r2SCAN + T-matrix and Boltzmann transport run on 4H-SiC (P63mc), Co on Si's site, 4H polytype, hexagonal (h) Si site, charge -2, 3 unpaired electrons, no free-carrier scattering, 1e20 defects/cm³ (remark: this method missed its lab check on dopants that give free carriers; the defect's scattering is probably a little low; leaves out scattering by the defect's spin or reorientation) finished: mean phonon scattering rate at 2 THz due solely to defect-induced IFC changes = 0.066 ns⁻¹, mean phonon scattering rate at 3 THz due solely to defect-induced IFC changes = 0.34 ns⁻¹, mean phonon scattering rate at 4 THz due solely to defect-induced IFC changes = 1.2 ns⁻¹, mean phonon scattering rate at 6 THz due solely to defect-induced IFC changes = 11 ns⁻¹, mean phonon scattering rate at 8 THz due solely to defect-induced IFC changes = 100 ns⁻¹, mean phonon scattering rate at 12 THz due solely to defect-induced IFC changes = 81 ns⁻¹